With r2SCAN, we obtain for a neutral La interstitial in LaScSi2O7 (space group C2) (33-atom cell) a net spin magnetisation per cell of 1 μB and a maximum local spin moment of 0.210 μB.
Calculations on the neutral V$_{\mathrm{N}}$ defect (site 2 of 2) in beta-Si$_{3}$N$_{4}$ (28-site supercell) with WC yield a net spin magnetisation per cell of 1 μB and a maximum local spin moment of 0.200 μB.
With PW91, we obtain for the Hf$_{\mathrm{In}}$ defect (site 1 of 2) in ordered In$_{0.5}$Ga$_{0.5}$P (space group Cm) (11.1% Hf substitution) (remark: doubtful: the moment doesn't fit the electron count, so bands are partly filled on this k-mesh) a net spin magnetisation per cell of 0.751 μB and a maximum local spin moment of 0.260 μB.
With PBE, we obtain for the I$_{\mathrm{Se}}$ defect (next to 3 Mo) in MoCrS$_{2}$Se$_{2}$ (space group P3m1) (12.5% I substitution) (remark: doubtful: the moment doesn't fit the electron count, so bands are partly filled on this k-mesh) a net spin magnetisation per cell of 0.678 μB and a maximum local spin moment of 0.162 μB.
Calculations on Cl substituting for Se (site 4 of 5) in W2Mo2Se5Te3 (space group P3m1) (1 in 15) with PBEsol (remark: doubtful) yield a net spin magnetisation per cell of 0.000 μB and a maximum local spin moment of 0.000 μB.
Calculations on the neutral V$_{\mathrm{Si}}$ defect (site 1 of 2) in ordered Ge$_{0.25}$Si$_{0.75}$O$_{2}$ (space group Cmmm) (24-site supercell) with PBE (remark: doubtful: the moment doesn't fit the electron count, so bands are partly filled on this k-mesh) yield a net spin magnetisation per cell of 3.647 μB and a maximum local spin moment of 0.423 μB.
Calculations on the Ag$_{\mathrm{Si}}$ defect (site 4 of 4) in SiO$_{2}$ (space group P1) (1 out of 8) with MS2 yield a net spin magnetisation per cell of 1 μB and a maximum local spin moment of 0.384 μB.
With PBE+D3(BJ), we obtain for the neutral Al$_{\mathrm{S}}$ defect in ordered AlSe$_{0.5}$S$_{0.5}$ (space group R3m) (28-site supercell) a net spin magnetisation per cell of 1 μB and a maximum local spin moment of 0.061 μB.
With r2SCAN, we obtain for a vanadium atom occupying an Al lattice site in sapphire (Al$_{2}$O$_{3}$) (1 out of 16) a net spin magnetisation per cell of 2 μB and a maximum local spin moment of 1.838 μB.
With PBE, we obtain for a neutral In vacancy in beta-InSe (space group P63/mmc) (32-atom cell) (remark: doubtful: the moment doesn't fit the electron count, so bands are partly filled on this k-mesh) a net spin magnetisation per cell of 0.555 μB and a maximum local spin moment of 0.029 μB.
With PBE, we obtain for the Bi$_{\mathrm{Se}}$ defect (site 1 of 3) in W$_{3}$MoS$_{5}$Se$_{3}$ (space group Cm) (1 out of 6) (remark: doubtful: the moment doesn't fit the electron count, so bands are partly filled on this k-mesh) a net spin magnetisation per cell of 0.749 μB and a maximum local spin moment of 0.089 μB.
Calculations on the neutral V$_{\mathrm{Al}}$ defect in ordered Ga$_{0.5}$Al$_{0.5}$N (space group C222) (biaxially strained by -1.5% in the (110) plane ({100} in cubic notation), cell of 32 atoms) with PBE yield a net spin magnetisation per cell of 3 μB and a maximum local spin moment of 0.225 μB.
Calculations on the C$_{\mathrm{N}}$ defect (site 5 of 8) in In$_{3}$Ga$_{2}$Al$_{3}$N$_{8}$ (space group Pm) (12.5% C substitution) with LDA (remark: doubtful) yield a net spin magnetisation per cell of 0.143 μB and a maximum local spin moment of 0.070 μB.
Calculations on Zr substituting for In in ScInN2 (space group R-3m) (under +1.6% of biaxial strain in the (0001) plane ({111} on the underlying cubic axes), 1 in 7) with PBE (remark: doubtful) yield a net spin magnetisation per cell of 0.281 μB and a maximum local spin moment of 0.054 μB.
With LDA, we obtain for zinc replacing aluminum (Zn(Al)) (site 3 of 4) in Al4 S2 Se1 Te1 (space group P3m1) (1 of 16 replaced) (remark: doubtful) a net spin magnetisation per cell of 0.000 μB and a maximum local spin moment of 0.000 μB.
Calculations on a neutral K vacancy in KBe2BO3F2 (space group R32) (36-atom cell) with LDA yield a net spin magnetisation per cell of 0.999 μB and a maximum local spin moment of 0.079 μB.
With PBEsol, we obtain for the Pb$_{\mathrm{In}}$ defect (site 1 of 4) in ordered InP$_{0.75}$As$_{0.25}$ (space group P1) (1 out of 16) (remark: doubtful) a net spin magnetisation per cell of 0.319 μB and a maximum local spin moment of 0.031 μB.
With r2SCAN+rVV10, we obtain for the neutral V$_{\mathrm{Cl}}$ defect in K$_{2}$O$_{6}$BrCl (space group R3m) (70-site supercell) a net spin magnetisation per cell of 1 μB and a maximum local spin moment of 0.298 μB.
With rSCAN, we obtain for the N$_{\mathrm{O}}$ defect (site 2 of 4) in HfSi$_{3}$O$_{8}$ (space group P2/m) (12.5% N substitution) a net spin magnetisation per cell of 1 μB and a maximum local spin moment of 0.550 μB.
With PBE, we obtain for the Y$_{\mathrm{Zr}}$ defect (site 1 of 2) in ordered Hf$_{0.25}$Zr$_{0.75}$O$_{2}$ (space group P-4m2) (8.33% Y substitution) a net spin magnetisation per cell of 0.953 μB and a maximum local spin moment of 0.044 μB.
Calculations on the As$_{\mathrm{Se}}$ defect in Li$_{3}$LaCSe (space group Cm) (1 out of 4) with PBEsol (remark: doubtful) yield a net spin magnetisation per cell of 0.146 μB and a maximum local spin moment of 0.048 μB.
Calculations on the neutral As$_{\mathrm{Ga}}$ defect (site 1 of 5) in Ga$_{5}$AlP$_{4}$As$_{2}$ (space group P3m1) (36-site supercell) with PW91 (remark: doubtful) yield a net spin magnetisation per cell of 0.001 μB.
With PBE+D3(BJ), we obtain for the Cl$_{\mathrm{Se}}$ defect in 2H-WSe$_{2}$ (1 out of 16) (remark: doubtful: the cell may not be fully relaxed) a net spin magnetisation per cell of 0.220 μB and a maximum local spin moment of 0.040 μB.
With PBEsol, we obtain for As substituting for Te (next to 3 Sb) in a sheet of BiSbSTe2 (7.14% As) (remark: doubtful: the k-mesh, or the interpolation on it, may be too coarse) a net spin magnetisation per cell of 0.429 μB and a maximum local spin moment of 0.023 μB.